DFT results

| formula | case | theory | remark | result |
|---|---|---|---|---|
| gas-phase reaction W(CO)5(PEt3) → W(CO)4(PEt3) + CO | - | ωB97M-V//PBE0-D3(BJ) | this method missed its lab check | BDE at 298 K 181.4 kJ/mol; Gibbs free energy of reaction at 298 K and 1 bar 134 kJ/mol; Gibbs free energy of reaction at 500 K and 1 bar 100 kJ/mol; Gibbs free energy of reaction at 700 K and 1 bar 68 kJ/mol |
| amorphous oxide with a metal composition of In:Ga:Zn = 1:3:2 | Ga atom (neighbours O at 1.85, 1.88, 1.90, 2.00 and 2.25 Å; nearest metal Zn at 2.88 Å; 3.88 Å from the defect) at an O vacancy (charge +1; the missing O was bonded to 3 Ga; nearest metals Ga at 1.7 Å, Ga at 1.9 Å, Ga at 2.2 Å, Ga at 3.4 Å and Ga at 3.5 Å) | DFT (r2SCAN) | a learned potential made the glass; this form is never the stable one in HSE06 | local s spin magnetization inside the PAW sphere 0.001 electrons; n_p↑ − n_p↓ within the atomic PAW sphere 0.001 electrons; n_d↑ − n_d↓ in the atom's PAW sphere 0.000 electrons |